{"formula": "Ca2Ni4AsP3", "sg": "P-4m2", "xc": "r2SCAN", "mean Bader basin volume (Ca) [Å³]": 12.2, "mean Bader basin volume (Ni) [Å³]": 12.7, "mean Bader basin volume (As) [Å³]": 17.3, "mean Bader basin volume (P) [Å³]": 18.3}
{"formula": "tetragonal Ta3Nb4V", "sg": "P4/mmm, tetragonal", "xc": "r2SCAN", "mean Bader basin volume (Ta) [Å³]": 18.8, "mean Bader basin volume (Nb) [Å³]": 17.6, "mean Bader basin volume (V) [Å³]": 14.0}
{"formula": "tetragonal NiZn3", "sg": "I4/mmm, tetragonal", "xc": "r2SCAN", "mean Bader basin volume (Ni) [Å³]": 13.0, "mean Bader basin volume (Zn) [Å³]": 12.4}
{"formula": "orthorhombic Nb3Ru", "sg": "Cmcm, orthorhombic", "xc": "r2SCAN", "mean Bader basin volume (Nb) [Å³]": 15.6, "mean Bader basin volume (Ru) [Å³]": 20.1}
{"formula": "cubic Mg2PdAu", "sg": "Fm-3m, cubic", "xc": "r2SCAN", "mean Bader basin volume (Mg) [Å³]": 5.6, "mean Bader basin volume (Pd) [Å³]": 25.4, "mean Bader basin volume (Au) [Å³]": 29.7}
{"formula": "tetragonal HfZr2Ni2", "sg": "P4/mbm, tetragonal", "xc": "r2SCAN", "mean Bader basin volume (Hf) [Å³]": 19.5, "mean Bader basin volume (Zr) [Å³]": 15.1, "mean Bader basin volume (Ni) [Å³]": 19.1}
{"formula": "tetragonal Au2Zn2In", "sg": "I4/mmm, tetragonal", "xc": "r2SCAN", "mean Bader basin volume (Au) [Å³]": 23.0, "mean Bader basin volume (Zn) [Å³]": 13.4, "mean Bader basin volume (In) [Å³]": 19.1}
{"formula": "La2YCu2Al7", "sg": "R-3m", "xc": "r2SCAN", "mean Bader basin volume (La) [Å³]": 23.0, "mean Bader basin volume (Y) [Å³]": 17.1, "mean Bader basin volume (Cu) [Å³]": 22.8, "mean Bader basin volume (Al) [Å³]": 17.8}
{"formula": "ScTiCu4ZnGa", "sg": "P4/mmm", "xc": "r2SCAN", "mean Bader basin volume (Sc) [Å³]": 10.3, "mean Bader basin volume (Ti) [Å³]": 10.1, "mean Bader basin volume (Cu) [Å³]": 14.9, "mean Bader basin volume (Zn) [Å³]": 13.4, "mean Bader basin volume (Ga) [Å³]": 16.4}
{"formula": "cubic Li23Sr6", "sg": "Fm-3m, cubic", "xc": "r2SCAN", "mean Bader basin volume (Li) [Å³]": 5.1, "mean Bader basin volume (Sr) [Å³]": 33.9}
{"formula": "orthorhombic La2PdSi3", "sg": "Fmmm, orthorhombic", "xc": "r2SCAN", "mean Bader basin volume (La) [Å³]": 22.4, "mean Bader basin volume (Pd) [Å³]": 23.6, "mean Bader basin volume (Si) [Å³]": 21.4}
{"formula": "orthorhombic BaMg10Al2", "sg": "Fmmm, orthorhombic", "xc": "r2SCAN", "mean Bader basin volume (Ba) [Å³]": 30.1, "mean Bader basin volume (Mg) [Å³]": 15.6, "mean Bader basin volume (Al) [Å³]": 44.9}
{"formula": "tetragonal CaSO4", "sg": "I41/amd, tetragonal", "xc": "r2SCAN", "mean Bader basin volume (Ca) [Å³]": 11.4, "mean Bader basin volume (S) [Å³]": 3.3, "mean Bader basin volume (O) [Å³]": 14.9}
{"formula": "monoclinic Ba3Sn2MoO9", "sg": "C2/m, monoclinic", "xc": "r2SCAN+U", "mean Bader basin volume (Ba) [Å³]": 21.5, "mean Bader basin volume (Sn) [Å³]": 9.5, "mean Bader basin volume (Mo) [Å³]": 10.4, "mean Bader basin volume (O) [Å³]": 12.9}
{"formula": "orthorhombic Y2PtCuAl4", "sg": "Amm2, orthorhombic", "xc": "r2SCAN", "mean Bader basin volume (Y) [Å³]": 15.9, "mean Bader basin volume (Pt) [Å³]": 35.9, "mean Bader basin volume (Cu) [Å³]": 24.9, "mean Bader basin volume (Al) [Å³]": 13.9}
{"formula": "rhombohedral Zr6CBi", "sg": "R-3, rhombohedral", "xc": "r2SCAN", "mean Bader basin volume (Zr) [Å³]": 20.6, "mean Bader basin volume (C) [Å³]": 15.1, "mean Bader basin volume (Bi) [Å³]": 32.8}
{"formula": "tetragonal Ba2LuO4", "sg": "I4/mmm, tetragonal", "xc": "r2SCAN", "mean Bader basin volume (Ba) [Å³]": 24.6, "mean Bader basin volume (Lu) [Å³]": 10.9, "mean Bader basin volume (O) [Å³]": 15.6}
{"formula": "Cs2NpO2S2", "sg": "C2/m", "xc": "r2SCAN+rVV10", "mean Bader basin volume (Cs) [Å³]": 36.0, "mean Bader basin volume (Np) [Å³]": 16.4, "mean Bader basin volume (O) [Å³]": 16.2, "mean Bader basin volume (S) [Å³]": 33.2}
{"formula": "C12H14Cl2I4N2Pb", "sg": "P21/c", "xc": "r2SCAN+rVV10", "mean Bader basin volume (N) [Å³]": 13.6, "mean Bader basin volume (H) [Å³]": 5.2, "mean Bader basin volume (Pb) [Å³]": 26.3, "mean Bader basin volume (C) [Å³]": 11.2, "mean Bader basin volume (I) [Å³]": 53.0, "mean Bader basin volume (Cl) [Å³]": 31.8}
{"formula": "orthorhombic ScWMn", "sg": "Imma, orthorhombic", "xc": "r2SCAN", "mean Bader basin volume (Sc) [Å³]": 11.3, "mean Bader basin volume (W) [Å³]": 23.1, "mean Bader basin volume (Mn) [Å³]": 16.2}
{"formula": "triclinic C14H14N2", "sg": "P-1, triclinic", "xc": "r2SCAN+rVV10", "mean Bader basin volume (C) [Å³]": 10.8, "mean Bader basin volume (H) [Å³]": 6.5, "mean Bader basin volume (N) [Å³]": 13.4}
{"formula": "monoclinic Mg2NiWO6", "sg": "P21/c, monoclinic", "xc": "r2SCAN+U", "mean Bader basin volume (Mg) [Å³]": 4.9, "mean Bader basin volume (Ni) [Å³]": 8.7, "mean Bader basin volume (W) [Å³]": 8.3, "mean Bader basin volume (O) [Å³]": 12.4}
{"formula": "orthorhombic MnSn2S4", "sg": "Cmmm, orthorhombic", "xc": "r2SCAN", "mean Bader basin volume (Mn) [Å³]": 11.2, "mean Bader basin volume (Sn) [Å³]": 18.1, "mean Bader basin volume (S) [Å³]": 27.4}
{"formula": "tetragonal Gd2O2(SeO4)", "sg": "I-42m, tetragonal", "xc": "r2SCAN", "mean Bader basin volume (Gd) [Å³]": 15.3, "mean Bader basin volume (Se) [Å³]": 7.8, "mean Bader basin volume (O) [Å³]": 14.6}